DFT results

We ran WC on a neutral chlorine-on-nitrogen antisite in Cl3 Li6 N1 (space group P-3m1) (40-atom host supercell) (remark: doubtful: the moment doesn't fit the electron count, so bands are partly filled on this k-mesh) and found that its M_tot per cell is 1.112 μB and its maximum site-projected spin moment is 0.095 μB.
When a neutral Ge-on-Sn antisite (site 1 of 4) in Sn4Ge11Si (space group P3m1) (48-atom cell) is calculated with r²SCAN, the average outward breathing displacement of the defect's nearest neighbours is -0.136 Å and the largest host-atom relaxation distance is 0.143 Å.